Computed values

Task: estimate the MACE-MPA-0 (machine-learned potential) result for a 2D slab of WNbTe3Se.
Answer: energy of mixing from NbWSe4 and NbWTe4 as such sheets 12.26 meV/atom